DFT results

formula  system  method  remark  result
amorphous In-Ga-Zn oxide (In:Ga:Zn = 3:1:1)  In atom (bonded to 6 O at 2.12 to 2.35 Å), defect-free, quenched sample 6  r²SCAN  such values missed their lab check, which had only other elements; a learned potential made the glass  quadrupole coupling C_Q of ¹¹⁵In -76 MHz; field-gradient asymmetry η 0.41
amorphous In-Zn oxide (In:Zn = 5:1)  In atom (bonded to 6 O; 3.81 Å from the defect) at an O vacancy holding one H (charge +1; as H on metal; the missing O was bonded to 2 In and 2 Zn; nearest metals Zn at 1.9 Å, In at 2.2 Å, In at 2.3 Å, Zn at 2.7 Å and In at 3.8 Å)  HSE06 on r²SCAN geometries  such values missed their lab check, which had only other elements; a learned potential made the glass; the sign means little, as η is near 1  quadrupole coupling C_Q of ¹¹⁵In -194 MHz
amorphous In-Ga oxide (In:Ga = 3:1)  In atom (bonded to 5 O at 2.07 to 2.19 Å), defect-free, quenched sample 7  r²SCAN  such values missed their lab check, which had only other elements; a learned potential made the glass  quadrupole coupling C_Q of ¹¹⁵In 355 MHz; field-gradient asymmetry η 0.07
amorphous oxide of In and Zn in the atomic ratio 2:1  In atom (bonded to 4 O and 2 H; to 5 O without the defect; 1.85 Å from the defect) at an O vacancy holding two H (charge 0; as two H on metals; the missing O was bonded to 3 In and 1 Zn; nearest metals In at 2.0 Å, In at 2.1 Å, In at 2.4 Å, Zn at 2.7 Å and In at 3.3 Å)  LAK on r²SCAN geometries  such values missed their lab check, which had only other elements; a learned potential made the glass  quadrupole coupling C_Q of ¹¹⁵In 109 MHz
amorphous InGaZnO_x (In/Ga/Zn molar ratio 4/1/1)  In atom (bonded to 6 O; 2.55 Å from the defect) at interstitial H (charge +1; as a hydroxyl; nearest metals In at 2.5 Å, Zn at 2.5 Å, In at 2.6 Å, In at 2.8 Å and In at 3.0 Å)  r²SCAN  such values missed their lab check, which had only other elements; a learned potential made the glass  quadrupole coupling C_Q of ¹¹⁵In -299 MHz; field-gradient asymmetry η 0.61
amorphous oxide of In and Ga in the atomic ratio 2:1  In atom (bonded to 6 O; 3.45 Å from the defect) at an O vacancy holding one H (charge +1; as H on metal; the missing O was bonded to 2 In and 1 Ga; nearest metals Ga at 1.9 Å, In at 2.1 Å, In at 2.7 Å, In at 3.3 Å and In at 3.5 Å)  r²SCAN  such values missed their lab check, which had only other elements; a learned potential made the glass  quadrupole coupling C_Q of ¹¹⁵In -219 MHz; field-gradient asymmetry η 0.38
amorphous InGaZnO_x (In/Ga/Zn molar ratio 2/3/1)  In atom (bonded to 5 O at 2.08 to 2.16 Å), undefected host, quenched structure no. 8  HSE06 on r²SCAN geometries  such values missed their lab check, which had only other elements; a learned potential made the glass  quadrupole coupling C_Q of ¹¹⁵In 307 MHz
amorphous oxide of In and Ga in the atomic ratio 1:1  In atom (bonded to 7 O; to 6 O without the defect; 3.15 Å from the defect) at an O vacancy with one H 3.0 Å away (charge +1; as H on metal; the missing O was bonded to 2 In and 2 Ga; the metals nearest to the vacant site are In at 2.2 Å, Ga at 2.4 Å, Ga at 2.4 Å, In at 2.8 Å and Ga at 3.4 Å)  LAK on r²SCAN geometries  such values missed their lab check, which had only other elements; a learned potential made the glass  quadrupole coupling C_Q of ¹¹⁵In -227 MHz
amorphous In-Ga-Zn oxide (In:Ga:Zn = 3:2:1)  In atom (bonded to 6 O; 3.21 Å from the defect) at an O vacancy holding two H (charge 0; as two H on metals; the missing O was bonded to 2 In and 1 Ga; nearest metals Ga at 2.0 Å, In at 2.0 Å, In at 2.2 Å, Ga at 3.2 Å and Ga at 3.4 Å)  r²SCAN  such values missed their lab check, which had only other elements; a learned potential made the glass  quadrupole coupling C_Q of ¹¹⁵In -233 MHz; field-gradient asymmetry η 0.42
a-In2O3  In atom (bonded to 5 O; 3.46 Å from the defect) at an O vacancy with one H 2.1 Å away (charge -1; as H on metal; the missing O was bonded to 3 In; the metals nearest to the vacant site are In at 1.6 Å, In at 1.8 Å, In at 2.1 Å, In at 3.6 Å and In at 3.8 Å)  r²SCAN  such values missed their lab check, which had only other elements; a learned potential made the glass; it may ionize in a larger cell; metals trap two of the electrons, and in HSE06 such forms are almost never as stable as charge +1  quadrupole coupling C_Q of ¹¹⁵In 124 MHz; field-gradient asymmetry η 0.34
amorphous In-Zn oxide (In:Zn = 1:1)  In atom (bonded to 6 O; 3.75 Å from the defect) at an O vacancy holding one H (charge +1; as H on metal; the missing O was bonded to 2 In and 2 Zn; nearest metals Zn at 1.9 Å, In at 2.1 Å, Zn at 2.6 Å, In at 3.0 Å and In at 3.6 Å)  LAK on r²SCAN geometries  such values missed their lab check, which had only other elements; a learned potential made the glass  quadrupole coupling C_Q of ¹¹⁵In 148 MHz
amorphous InGaZnO_x (In/Ga/Zn molar ratio 1/1/2)  In atom (bonded to 5 O; 3.69 Å from the defect) at interstitial H (charge -1; as H on metal; nearest metals Ga at 1.7 Å, Zn at 2.2 Å, In at 2.2 Å, Zn at 2.8 Å and In at 3.1 Å)  r²SCAN  such values missed their lab check, which had only other elements; a learned potential made the glass; usually not the lowest form at this charge  quadrupole coupling C_Q of ¹¹⁵In 271 MHz; field-gradient asymmetry η 0.14